{"formula": "NbN", "case": "(11-20) film, about 9 Å thick", "xc": "PBE", "density of states within about 0.2 eV of the Fermi level [states/eV per atom]": 0.574}
{"formula": "MnFeCo", "sg": "P3m1", "case": "(11-20) surface, 3.6 Å film", "xc": "LDA", "remark": "doubtful", "density of states within about 0.2 eV of the Fermi level [states/eV per atom]": 1.900}
{"formula": "tetragonal O4 Ti1 W1", "sg": "I-4m2", "case": "(100) face, 5.9 Å thick layer", "xc": "PBE", "density of states within about 0.2 eV of the Fermi level [states/eV per atom]": 0.557}
{"formula": "TaNbN2", "sg": "P-6m2", "case": "(11-20) surface, 8.9 Å film", "xc": "PBEsol", "density of states within about 0.2 eV of the Fermi level [states/eV per atom]": 0.374}
{"formula": "hexagonal Co1 Rh1", "sg": "P-6m2", "xc": "PBEsol", "remark": "doubtful", "density of states within about 0.2 eV of the Fermi level [states/eV per atom]": 1.088}
{"formula": "tetragonal Mo2 N2 Sb1 Ta1", "sg": "P4mm", "xc": "PBEsol", "density of states within about 0.2 eV of the Fermi level [states/eV per atom]": 0.445}
{"formula": "Mg", "case": "(10-11)-oriented slab, about 11 Å thick, with cadmium in place of the outermost magnesium", "xc": "PBE+D3(BJ)", "density of states within about 0.2 eV of the Fermi level [states/eV per atom]": 0.437}
{"formula": "rhombohedral Bi1 Hf1 Sb1 Sr1", "sg": "R3m", "xc": "PBEsol", "density of states within about 0.2 eV of the Fermi level [states/eV per atom]": 0.243, "mean Fermi velocity [10⁵ m/s]": 6.098}
{"formula": "CrB", "case": "(001) film, about 7 Å thick", "xc": "PBE", "remark": "doubtful", "density of states within about 0.2 eV of the Fermi level [states/eV per atom]": 1.021}
{"formula": "trigonal C1 Si2", "sg": "P3m1", "case": "(11-20) face, 4.8 Å thick layer", "xc": "LDA", "density of states within about 0.2 eV of the Fermi level [states/eV per atom]": 0.378}
{"formula": "cubic Ag1 Al1 Li2", "sg": "F-43m", "xc": "PBEsol", "density of states within about 0.2 eV of the Fermi level [states/eV per atom]": 0.320, "mean Fermi velocity [10⁵ m/s]": 9.990}
{"formula": "B27 TiSi", "case": "(001) face, 9.9 Å thick layer", "xc": "PBEsol", "density of states within about 0.2 eV of the Fermi level [states/eV per atom]": 0.844}
{"formula": "rhombohedral Br1 Hg2 P1", "sg": "R3m", "xc": "LDA", "density of states within about 0.2 eV of the Fermi level [states/eV per atom]": 0.117}
{"formula": "cubic Au", "sg": "Im-3m", "case": "(111) face, 12.4 Å thick layer", "xc": "PBE+D3(BJ)", "density of states within about 0.2 eV of the Fermi level [states/eV per atom]": 0.275}
{"formula": "monoclinic ordered NiP0.5As0.5", "sg": "C2/m", "xc": "r2SCAN", "density of states within about 0.2 eV of the Fermi level [states/eV per atom]": 0.400}
{"formula": "orthorhombic Au1 La2 Pt1", "sg": "Amm2", "xc": "PBEsol", "density of states within about 0.2 eV of the Fermi level [states/eV per atom]": 0.816, "mean Fermi velocity [10⁵ m/s]": 4.646}